According to r²SCAN+rVV10, TeO3 (R32, No. 155) has a hole mass in the heaviest direction of 9.11 mₑ, a holes' distance to the next band at their edge of 0.00 eV, a holes' least distance to the next band, among the states near their edge of 0.00 eV and a distance from the holes' edge to the other spin's of 0.00 eV.